First-principles data

Compound, Space group, System, Functional, Remark, Result
C54 TiSi2(001) with one adsorbed O atom per cell, -, "157 Å² surface cell, with a the shortest axis and c the longest", r2SCAN meta-GGA, not checked against measurements; the bare face reconstructs in this cell, fraction of reflected electrons that keep their in-plane wavevector 0.53; fraction of electrons reflected into another band 0.41
amorphous In-Ga-Zn-O (In:Ga:Zn = 1:1:4), -, "Ga atom (bonded to 4 O; 3.19 Å from the defect) at interstitial H (charge -1; as H on metal; nearest metals Zn at 1.6 Å, Zn at 1.7 Å, Zn at 2.9 Å, Ga at 3.2 Å and In at 3.5 Å)", r2SCAN meta-GGA, such values missed their lab check; a learned potential made the glass; usually not the lowest form at this charge; includes a lasting rearrangement of the glass, quadrupole coupling C_Q of ⁷¹Ga 19.5 MHz; field-gradient asymmetry η 0.81
the reaction IrF2* + H* → IrF* + HF* on Ir(211) precovered with 3.7 N per nm², -, 1.09 nm² cell, r2SCAN+rVV10//rev-vdW-DF2, the same calculation in rev-vdW-DF2 missed its lab check on clean surfaces' barriers, "reverse activation barrier from the separately adsorbed products 0.50 eV; energy of the transition state less that on the clean surface, both relative to the gas 0.16 eV"
amorphous In-Ga-Zn-O (In:Ga:Zn = 1:1:2), -, "O atom (bonded to 2 Ga and 1 Zn; 3.73 Å from the defect) at interstitial H (charge +1; as a hydroxyl; nearest metals Zn at 2.6 Å, In at 2.6 Å, In at 2.8 Å, Zn at 2.8 Å and Ga at 3.0 Å)", r2SCAN meta-GGA, such values missed their lab check; a learned potential made the glass, quadrupole coupling C_Q of ¹⁷O 5.04 MHz; field-gradient asymmetry η 0.86
"silanol-terminated SiO2(101) in the α-cristobalite structure, αOH = 4.9 OH/nm² (single silanols only)", -, "reaction O-Zr(C5H5)(NMe2)2* + H2O → O-Zr(C5H5)(NMe2)(OH)* + HNMe2 (co-reactant's ligand exchange; following O-H* + ZrCp(NMe2)3 → O-Zr(C5H5)(NMe2)2* + HNMe2; the grafted Zr is bonded to one O of the surface), in-plane supercell area 1.63 nm²", HSE06-D3(BJ)//r2SCAN+rVV10, not checked against measurements, "adsorption energy before reaction (negative if bound) -0.69 eV; reaction energy (from the separated reactants to the separated products) -0.62 eV; reaction energy (from the separated reactants to the adsorbed products, before desorption) -0.90 eV; desorption energy of the gaseous product 0.28 eV"
m-hafnium dioxide, -, "Ag on the Hf site, lowest-energy structure taken separately for each charge", DD-r2SCAN, not checked against measurements, "lowest principal value of the elastic dipole (positive if it expands the crystal) (charge -3, Fermi level at the valence band top) 10.9 eV; middle principal value of the elastic dipole (positive if it expands the crystal) (charge -3, Fermi level at the valence band top) 15.5 eV; highest principal value of the elastic dipole (positive if it expands the crystal) (charge -3, Fermi level at the valence band top) 26.3 eV"
CNH2 on Ru(10-15), -, -, rev-vdW-DF2, -, shortest bond from adsorbate C to surface Ru 2.13 Å; shortest bond from adsorbate N to surface Ru 2.27 Å; C-N bond length within the adsorbate 1.46 Å; N-H bond length within the adsorbate 1.03 Å
the reaction AlH2(Me-amd)* → AlH2* + Me-amd* on Rh(111), -, "Me-amd: N,N'-dimethylacetamidinate", RPBE//rev-vdW-DF2, this method puts whole depositions too far uphill; a bond is so stretched that an adsorbate may be little more than its pieces, reaction energy (each species adsorbed separately) 1.31 eV
clean W(110) surface, -, "methoxo(methyl)bis(methylcyclopentadienyl)hafnium adsorbed on a full inhibitor layer of 3-hexyne (bound by hexyne → C6H9* + ½ H2; 3.4 per nm²), less one molecule per cell,, in-plane cell area 1.48 nm²", r2SCAN+rVV10, not checked against measurements, molecular adsorption energy (negative if bound) -0.97 eV
zincblende gallium monophosphide, F-43m, "O on the P site, charge state +1", r2SCAN meta-GGA, -, displacement of O from the lattice site 0.38 Å
a-Al2O3 (7.2 OH/nm²), -, "reaction [C2H3O2]* + Ru(EtCp)2 → EtCp* + [C2H3O2]Ru(EtCp)* (Ru(EtCp)2 = bis(ethylcyclopentadienyl)ruthenium) at a full inhibitor layer of acetic acid (bound by AcOH + OH* → C2H3O2* + H2O; 5.4 per nm²), 1.11 nm² supercell, gas pressure 10 Pa", transition-state theory on HSE06-D3(BJ)//r2SCAN+rVV10, "not checked against measurements; crowded by its periodic images; from a constrained structure, not a true saddle; one patch of a glass that a learned potential made; the reference layer relaxed to a lower form; the slab has a lower form; with estimated vibrations", Arrhenius activation energy of the reaction from the adsorbed state (250 °C) 5.50 eV; log10 of the rate constant of the reaction from the adsorbed state in s⁻¹ (250 °C) -41.1
gas-phase reaction MgMe2 + H2O → MgMe(OH) + CH4, -, -, ωB97M(2)//PBE0-D3(BJ), not checked against measurements; the reactants first form a complex; the barrier from the reactants' complex may be much higher, "activation enthalpy at 298 K (one step, from separated reactants) -28.2 kJ/mol"
atomic O adsorbed on bare zinc-blende ZnS(110), -, surface concentration 0.82E14 cm-2, r2SCAN+rVV10, a bond of the surface opens, net Bader charge on the adsorbate -1.19 e; vacuum level shift on adsorption 0.20 eV; magnitude of the adsorbate's Hirshfeld spin moment 0.00 μB
S(O)H2 → H2S + O (gas phase), -, -, r2SCAN-D4//ωB97X-D3(BJ), not checked against measurements, bond dissociation energy at 0 K 2.91 eV
amorphous-phase TiSi, -, melt-quench model, r2SCAN on PBEsol geometries, a learned potential made the glass, density of states at the Fermi level 0.58 states/(eV atom); energy above the Pnma crystal 0.287 eV/atom
Mo adatom on Ti(0001), -, -, RPBE, the same calculation in r2SCAN+rVV10 missed its lab check on barriers; functionals disagree on its spin, hopping diffusion barrier in the easiest direction 0.152 eV; barrier for exchange with a surface atom 0.973 eV
t-phase HfO2 (P42/nmc) with 3.12% Ca (cation-site basis) and 1.56% compensating O vacancies (O-site basis), -, "polar-phase (001) in-plane lattice, ε∥ = -3%, this phase in its lowest-energy epitaxial orientation, single quasirandom Hf31CaO63 supercell", DFT (PBEsol), not checked against measurements, shortest edge of the pseudocubic cell 4.870 Å; middle edge of the pseudocubic cell 5.075 Å; longest edge of the pseudocubic cell 5.212 Å
fragmentation of surface-bound MoO(HCl)(NH) into surface-bound MoO(NH) and HCl on the (001) face of beta-Mo2N terminated by molybdenum and nitrogen, -, -, r2SCAN+rVV10//rev-vdW-DF2, this method puts whole depositions too far uphill, reaction energy (each species adsorbed separately) -0.10 eV
zinc-blende InAs, F-43m, "interstitial W, with the pure elements as reservoirs", rev-vdW-DF2 with HSE06 band edges, a lower state may be missing; not checked against measurements, formation energy with Fermi level in mid gap 4.43 eV; most stable charge with Fermi level in mid gap 3 e
an adlayer of NH on Co/Si-terminated CoSi(100), -, 1.17 nm² cell, r2SCAN+rVV10//rev-vdW-DF2, not checked against measurements; the surface itself rearranges; at best metastable in rev-vdW-DF2; the energy of spin polarization is rev-vdW-DF2's; the slab's lower magnetic state isn't used, "mean formation energy per adsorbate (16.2 per nm², against NH3(g) and H2(g)) 0.45 eV"
the aqueous oxidation of the Ge-Si bond of GeH(SiH3)F-SiH3 (a cluster model of SiGe) by peracetic acid, -, "3 further explicit waters, etchant at 1 mol/L, multistep oxidation", r2SCAN-D4/SMD//B3LYP-D4, this method missed its lab check, "Gibbs energy of the reactant complex relative to the separated reactants (25 °C) 22.6 kJ/mol; Gibbs energy of the first transition state relative to the separated reactants (Si-O forms and 3 H transfers, 25 °C) 56.2 kJ/mol; Gibbs energy of the intermediate relative to the separated reactants (with the bond whole, 25 °C) 59.3 kJ/mol; Gibbs energy of the second transition state relative to the separated reactants (Ge-O forms, Ge-Si breaks, O-O breaks and H transfer, 25 °C) 48.4 kJ/mol; Gibbs energy of the product complex relative to the separated reactants (25 °C) -420.4 kJ/mol"
wurtzite GaN, P63mc, "interstitial Ni, charge +2, 2 unpaired electrons, no free-carrier scattering, 1e20 defects/cm³, averaged over directions", PBEsol (partly with r2SCAN force constants) + T-matrix and Boltzmann transport, the same calculation in r2SCAN missed its lab check on dopants that give free carriers; the defect's scattering is probably a little low; leaves out scattering by the defect's spin or reorientation, "lattice thermal conductivity at 300 K (with only the defect's force-constant change, as if it had no mass) 114 W/(m K)"
polar orthorhombic (Pca21) ZrO2 with Gd on 3.12% of the cation sites and F on 1.56% of the anion sites, -, "stress-free, one quasi-random Zr31GdO63F cell, uniform polarization reversal with oxygen crossing the cation planes, through Pbcm", r2SCAN+rVV10, 4f levels left out, volume per cation site (at the transition state) 33.30 Å³; theoretical band gap (at the transition state) 4.50 eV
GeCl4 adsorbed on the clean Co(0001) surface, -, "coverage 1.19 per nm², reacted: split into Ge (on Co) and 4 × Cl (on Co), 4 Ge-Cl bonds opened", r2SCAN+rVV10, this method missed its lab check, reactive adsorption energy from the gas (negative if exothermic) -5.18 eV
Si2N2O in the amorphous state, -, "one H2O molecule, diffusion bottleneck of a single cell, in an Si7N6O1 ring, centered 0.96 Å from the closest atom of the guest-free glass, closest contact d(H–O) = 1.38 Å", r2SCAN+rVV10, "not checked against measurements; a learned potential made the glass; for the intact gas, which may also react with the glass", "barrier to permeation (highest point of the easiest path through the glass, relative to the free gas) 2.70 eV; barrier to diffusion (highest point of the easiest path through the glass, relative to the lowest site) 3.14 eV; zero-point correction to the barrier to permeation 0.12 eV"
aqueous reaction H2O + H16O2Si10 (SMILES O[Si]1(O)[SiH]2[SiH2][SiH]3[SiH2][SiH]([SiH2]2)[SiH2][SiH]1[SiH2]3) → H18O3Si10 (SMILES O[Si](O)(O)[SiH]1[SiH2][SiH]2[SiH2][SiH2][SiH2][SiH]([SiH2]2)[SiH2]1), -, "1 M undissociated species in pure water, implicit solvent only", ωB97M-V/C-PCM//B3LYP-D4, checked against only a few measurements, Gibbs energy of reaction at 25 °C -79.3 kJ/mol
reaction IrCl(CO)3* + Si* → Ir(CO)3* + SiCl* on Si-terminated IrSi(011) (axes b < a < c), -, -, rev-vdW-DF2, -, Ir-Cl distance in the transition state (breaking bond) 3.17 Å; Cl-Si distance in the transition state (forming bond) 2.20 Å; magnitude of the transition state's imaginary frequency (rigid slab) 20 cm-1; net Bader charge on the adsorbate in the transition state 0.07 e; zero-point correction to the forward barrier -0.01 eV
the reaction Ta(CH3O)2(NH3)* → Ta(CH3OH)(CH3O)(NH2)* on N-terminated ε-TaN(10-11), -, -, r2SCAN+rVV10//rev-vdW-DF2, this method puts whole depositions too far uphill, reaction energy (each species adsorbed separately) 0.42 eV
CF3Br → CF3 + Br (gas phase), -, -, ωB97M-V//ωB97X-D3(BJ), not checked against measurements, bond dissociation energy at 0 K 2.98 eV
amorphous In-Ga-Zn-O (In:Ga:Zn = 4:2:3), -, "In atom (with a share of the trapped electrons; neighbours O at 2.08, 2.11 and 2.13 Å; nearest metal Zn at 2.63 Å; 3.43 Å from the defect) at interstitial H (charge -1; as a hydroxyl; nearest metals Zn at 2.3 Å, Zn at 2.3 Å, Zn at 2.5 Å, In at 2.7 Å and In at 3.1 Å)", r2SCAN meta-GGA, "such values missed their lab check, which had only other elements; a learned potential made the glass; it may ionize in a larger cell; metals trap two of the electrons, and in HSE06 such forms are almost never as stable as charge +1", quadrupole coupling C_Q of ¹¹⁵In 168 MHz; field-gradient asymmetry η 0.73
otherwise H-covered Si(110), -, "reaction Cl* + H* → HCl(g) (recombinative desorption) at two bonded surface atoms (Ge-Cl and Ge-H), 1.25 nm² cell", r2SCAN+rVV10, -, Cl-H distance at the transition state (a bond that the reaction forms) 1.45 Å; Ge-H distance at the transition state (a bond that the reaction breaks) 2.03 Å; Ge-Cl distance at the transition state (a bond that the reaction breaks) 2.60 Å; lower bound on the transition state's imaginary frequency 247 cm-1
gaseous InMe2(SiMe3), -, name: dimethyl(trimethylsilyl)indium, ωB97X-D3(BJ), -, zero-point energy 4.959 eV